DFT results

| Formula | Case | Theory | Remark | Result |
|---|---|---|---|---|
| low-cristobalite SiO₂(101) with F at 4.9 per nm² and 1.2 per nm² of added HF | recoil ejection of H2O from the surface, H₂O launched outward along the normal with 0.2623 eV, all its atoms at one velocity, no covalent anchoring, O sitting 0.46 Å lower than the highest atom, cell area 1.63 nm², 0 K, one run | r²SCAN molecular dynamics | may be off, as the trajectory didn't conserve energy well | PE gain (t = 31.3 fs) 0.03 eV; PE gain (t = 62.8 fs) 0.05 eV; PE gain (t = 97.3 fs) 0.05 eV; PE gain (t = 133.3 fs) 0.06 eV; PE gain (t = 169.3 fs) 0.06 eV |
| Si(100)-(2×1), with one F on each dimer atom | one impact of a neutral 50 eV Ar atom, incident along the normal, aimed at a point 0.1 Å from the highest Si atom, on a line that passes 0.59 Å from F 1.5 Å above the top and 0.10 Å from Si at the top, slab at 0 K, depths below the host's highest atom, negative above it | r²SCAN molecular dynamics | one trajectory, not a mean | PE gain (t = 25.8 fs) 4.78 eV; PE gain (t = 34.4 fs) 9.64 eV; PE gain (t = 73.3 fs) 17.24 eV; PE gain (t = 114.2 fs) 32.37 eV; PE gain (t = 149.9 fs) 33.40 eV; PE gain (t = 203.9 fs) 27.66 eV |
| hydroxylated monoclinic HfO2(001), with 7.6 bridging OH per nm², then modified (OH replaced by F: 0.9 per nm²) | recoil ejection of HfF from the surface, collective outward surface-normal recoil of 17.99 eV on HfF with its co-shared ligands, 5 Hf-O and 1 F-Hf substrate bonds, Hf 1.75 Å below the highest atom, 1.06 nm² cell, 0 K, one trajectory | r²SCAN molecular dynamics | may be off, as the trajectory didn't conserve energy well | PE gain (t = 13.3 fs) 2.12 eV; PE gain (t = 26.8 fs) 4.17 eV; PE gain (t = 41.8 fs) 6.26 eV; PE gain (t = 58.3 fs) 8.39 eV; PE gain (t = 79.3 fs) 10.74 eV; PE gain (t = 104.8 fs) 11.26 eV |
| bare W(110) | one impact of a neutral 25 eV Ne atom, incident along the normal, on a line that passes 0.87 Å from W at the top and 0.84 Å from W 2.1 Å below the top, slab at 0 K, depths below the host's highest atom, negative above it | r²SCAN molecular dynamics | one trajectory, not a mean | PE gain (t = 25.1 fs) 8.15 eV; PE gain (t = 30.9 fs) 6.45 eV; PE gain (t = 41.6 fs) 2.89 eV; PE gain (t = 51.4 fs) 3.17 eV; PE gain (t = 56.3 fs) 3.59 eV; PE gain (t = 65.9 fs) 3.83 eV |